DFT results

With DFT-PBE, we obtain for a free-standing 2D crystal of Pt<sub>2</sub>ZrHfSe<sub>8</sub> an energy of mixing from ZrPtSe4 and HfPtSe4 as such sheets of 0.012 meV/atom.